Within PBEsol (partly with r²SCAN force constants) + T-matrix and Boltzmann transport, an iron dopant on a silicon site in 3C-SiC in F-43m (charge state -1, 5 unpaired electrons, free-carrier scattering neglected, defect concentration 1 × 10²⁰ cm⁻³) (remark: the same calculation in r2SCAN missed its lab check on dopants that give free carriers; the defect's scattering is probably a little low; leaves out scattering by the defect's spin or reorientation; may not be converged in the phonon mesh) is found to have a reduction of the lattice thermal conductivity at 300 K of 50 % and an added thermal resistivity at 300 K of 2.1 m K/kW. Within PBEsol (partly with r²SCAN force constants) + T-matrix and Boltzmann transport, Au on In's site in bixbyite In2O3 in Ia-3 (S6-symmetric In site, charge +2, no free-carrier scattering, 1e20 defects/cm³) (remark: the same calculation in r2SCAN missed its lab check on dopants that give free carriers; the defect's scattering is probably a little low) is found to have a reduction of the lattice thermal conductivity at 300 K of 9.4 % and an added thermal resistivity at 300 K of 8.1 m K/kW. Within r²SCAN + T-matrix and Boltzmann transport, As on Ga's site in α-Ga2O3 in R-3c (charge +2, no free-carrier scattering, 1e20 defects/cm³, averaged over directions) (remark: this method missed its lab check on dopants that give free carriers; the defect's scattering is probably a little low) is found to have a reduction of the lattice thermal conductivity at 300 K of 5.9 % and an added thermal resistivity at 300 K of 3.8 m K/kW. Within HSE06 (partly with r²SCAN force constants) + T-matrix and Boltzmann transport, an arsenic dopant on a nitrogen site in wurtzite GaN in P6_3mc (charge state +1, 1 unpaired electron, free-carrier scattering neglected, defect concentration 1×10²⁰ cm⁻³, directionally averaged) (remark: the same calculation in r2SCAN missed its lab check on dopants that give free carriers; the defect's scattering is probably a little low; leaves out scattering by the defect's spin or reorientation; rough, as its electronic state depends on the k-points) is found to have a reduction of the lattice thermal conductivity at 300 K of 67 % and an added thermal resistivity at 300 K of 8.7 m K/kW. Within r²SCAN + T-matrix and Boltzmann transport, an arsenic dopant on a boron site in zinc-blende BN (N_defect = 1E+20 cm-3, zero defect charge) (remark: this method missed its lab check) is found to have a reduction of the lattice thermal conductivity at 300 K of 69 % and an added thermal resistivity at 300 K of 2.7 m K/kW. Cr on Si's site in β-Si3N4 in P63/m (neutral, 2 unpaired electrons, 1e20 defects/cm³, averaged over directions) was studied in HSE06 (partly with r²SCAN force constants) + T-matrix and Boltzmann transport (remark: the same calculation in r2SCAN missed its lab check; leaves out scattering by the defect's spin or reorientation; this method makes the pure crystal's conductivity far too high; a defect's relative effect may be much too large), where its reduction of the lattice thermal conductivity at 300 K equals 47 %. Ni on Si's site in zinc-blende GeSi in F-43m (ordered model, neutral, 1e20 defects/cm³) was studied in r²SCAN + T-matrix and Boltzmann transport (remark: this method missed its lab check; rough, as its electronic state depends on the k-points; the real, disordered material conducts heat much less well), where its reduction of the lattice thermal conductivity at 300 K equals 83 % and its added thermal resistivity at 300 K equals 38 m K/kW. Within r²SCAN + T-matrix and Boltzmann transport, a tantalum dopant on a gallium site in rhombohedral ZnInGaO4 in R3m (ordered structure, charge state +2, phonon-carrier scattering neglected, defect concentration 1×10²⁰ cm⁻³, directionally averaged) (remark: this method missed its lab check on dopants that give free carriers; the defect's scattering is probably a little low; the real, disordered material conducts heat much less well; probably a little high, from the phonon mesh) is found to have a reduction of the lattice thermal conductivity at 300 K of 19 % and an added thermal resistivity at 300 K of 9.8 m K/kW. A copper dopant on an indium site in zinc-blende InP ([defect] = 1×10²⁰ cm⁻³, q = -2, ignoring scattering from mobile carriers) was studied in PBEsol (partly with r²SCAN force constants) + T-matrix and Boltzmann transport (remark: the same calculation in r2SCAN missed its lab check on dopants that give free carriers; the defect's scattering is probably a little low; the change in the bonds probably reaches beyond the atoms calculated), where its reduction of the lattice thermal conductivity at 300 K equals 39 % and its added thermal resistivity at 300 K equals 12 m K/kW. Within PBEsol (partly with r²SCAN force constants) + T-matrix and Boltzmann transport, a fluorine dopant on an arsenic site in cubic BAs (neutral, F relaxed off-center, defect concentration 1 × 10²⁰ cm⁻³) (remark: the same calculation in r2SCAN missed its lab check; from a small supercell, whose images affect the defect strongly) is found to have a reduction of the lattice thermal conductivity at 300 K of 92 % and an added thermal resistivity at 300 K of 9.6 m K/kW. Within PBEsol (partly with r²SCAN force constants) + T-matrix and Boltzmann transport, Zn on Al's site in wurtzite AlN in P63mc (charge -1, no free-carrier scattering, 1e20 defects/cm³, averaged over directions) (remark: the same calculation in r2SCAN missed its lab check on dopants that give free carriers; the defect's scattering is probably a little low) is found to have a reduction of the lattice thermal conductivity at 300 K of 52 % and an added thermal resistivity at 300 K of 3.4 m K/kW. A silicon dopant on a phosphorus site in zinc-blende AlP ([defect] = 1×10²⁰ cm⁻³, q = -1, ignoring scattering from mobile carriers) was studied in PBEsol (partly with r²SCAN force constants) + T-matrix and Boltzmann transport (remark: the same calculation in r2SCAN missed its lab check on dopants that give free carriers; the defect's scattering is probably a little low; the change in the bonds probably reaches beyond the atoms calculated), where its reduction of the lattice thermal conductivity at 300 K equals 13 % and its added thermal resistivity at 300 K equals 1.8 m K/kW. A boron interstitial defect in cubic diamond (C) ([defect] = 1×10²⁰ cm⁻³, q = -1, ignoring scattering from mobile carriers) was studied in r²SCAN + T-matrix and Boltzmann transport (remark: this method missed its lab check on dopants that give free carriers), where its reduction of the lattice thermal conductivity at 300 K equals 66 % and its added thermal resistivity at 300 K equals 0.81 m K/kW. Within r²SCAN + T-matrix and Boltzmann transport, a lead dopant on a gallium site in zinc-blende GaAs in F-43m ([defect] = 1×10²⁰ cm⁻³, q = +1, ignoring scattering from mobile carriers) (remark: this method missed its lab check on dopants that give free carriers; the defect's scattering is probably a little low) is found to have a reduction of the lattice thermal conductivity at 300 K of 44 % and an added thermal resistivity at 300 K of 18 m K/kW. Within HSE06 (partly with r²SCAN force constants) + T-matrix and Boltzmann transport, an arsenic interstitial defect in zinc-blende BP in F-43m ([defect] = 1×10²⁰ cm⁻³, q = -1, ignoring scattering from mobile carriers) (remark: the same calculation in r2SCAN missed its lab check on dopants that give free carriers; from a small supercell, whose images affect the defect strongly) is found to have a reduction of the lattice thermal conductivity at 300 K of 74 % and an added thermal resistivity at 300 K of 5.3 m K/kW. An aluminum dopant on a tin site in rutile SnO2 (charge state -1, free-carrier scattering neglected, defect concentration 1 × 10²⁰ cm⁻³, directionally averaged) was studied in HSE06 (partly with r²SCAN force constants) + T-matrix and Boltzmann transport (remark: the same calculation in r2SCAN missed its lab check on dopants that give free carriers; the defect's scattering is probably a little low), where its reduction of the lattice thermal conductivity at 300 K equals 17 % and its added thermal resistivity at 300 K equals 4.4 m K/kW. Within HSE06 (partly with r²SCAN force constants) + T-matrix and Boltzmann transport, a fluorine dopant on a phosphorus site in zinc-blende GaP in F-43m (neutral, off-site F, vacancy–interstitial-like, defect concentration 1×10²⁰ cm⁻³) (remark: the same calculation in r2SCAN missed its lab check) is found to have a reduction of the lattice thermal conductivity at 300 K of 70 % and an added thermal resistivity at 300 K of 21 m K/kW. A phosphorus dopant on an oxygen site in wurtzite BeO (uncharged, 1 unpaired spin per defect, 1×10^20 defects per cm³, mean over directions) was studied in PBEsol (partly with r²SCAN force constants) + T-matrix and Boltzmann transport (remark: the same calculation in r2SCAN missed its lab check; leaves out scattering by the defect's spin or reorientation; the change in the bonds probably reaches beyond the atoms calculated; from a small supercell, whose images affect the defect strongly; rough, as an atom is too loosely held to be harmonic), where its reduction of the lattice thermal conductivity at 300 K equals 67 % and its added thermal resistivity at 300 K equals 5.4 m K/kW. A vacancy on Al's site in alpha-Al2O3 in R-3c (charge -3, no free-carrier scattering, 1e20 defects/cm³, averaged over directions) was studied in HSE06 (partly with r²SCAN force constants) + T-matrix and Boltzmann transport (remark: the same calculation in r2SCAN missed its lab check on dopants that give free carriers; the defect's scattering is probably a little low; the change in the bonds probably reaches beyond the atoms calculated; a lower structure may have been missed; this charge state may not be the stable one), where its reduction of the lattice thermal conductivity at 300 K equals 24 % and its added thermal resistivity at 300 K equals 8.6 m K/kW. Within HSE06 (partly with r²SCAN force constants) + T-matrix and Boltzmann transport, a tin dopant on an indium site in zinc-blende InAs in F-43m ([defect] = 1×10²⁰ cm⁻³, q = +1, ignoring scattering from mobile carriers) (remark: the same calculation in r2SCAN missed its lab check on dopants that give free carriers; the defect's scattering is probably a little low) is found to have a reduction of the lattice thermal conductivity at 300 K of 7.4 % and an added thermal resistivity at 300 K of 2.9 m K/kW. Te on Sb's site in AlSb in F-43m (charge +1, no free-carrier scattering, 1e20 defects/cm³) was studied in HSE06 (partly with r²SCAN force constants) + T-matrix and Boltzmann transport (remark: the same calculation in r2SCAN missed its lab check on dopants that give free carriers; the defect's scattering is probably a little low), where its reduction of the lattice thermal conductivity at 300 K equals 15 % and its added thermal resistivity at 300 K equals 2.5 m K/kW. Within r²SCAN + T-matrix and Boltzmann transport, a zinc interstitial defect in cubic AlAs ([defect] = 1×10²⁰ cm⁻³, q = +2, ignoring scattering from mobile carriers) (remark: this method missed its lab check on dopants that give free carriers; the defect's scattering is probably a little low) is found to have a reduction of the lattice thermal conductivity at 300 K of 62 % and an added thermal resistivity at 300 K of 16 m K/kW. A substitutional carbon dopant in c-Si (N_defect = 1E+20 cm-3, zero defect charge) was studied in r²SCAN + T-matrix and Boltzmann transport (remark: this method missed its lab check), where its reduction of the lattice thermal conductivity at 300 K equals 27 % and its added thermal resistivity at 300 K equals 2.3 m K/kW. Within HSE06 (partly with r²SCAN force constants) + T-matrix and Boltzmann transport, an aluminum interstitial defect in rock-salt MgO ([defect] = 1×10²⁰ cm⁻³, q = +3, ignoring scattering from mobile carriers) (remark: the same calculation in r2SCAN missed its lab check on dopants that give free carriers; the defect's scattering is probably a little low) is found to have a reduction of the lattice thermal conductivity at 300 K of 42 % and an added thermal resistivity at 300 K of 13 m K/kW.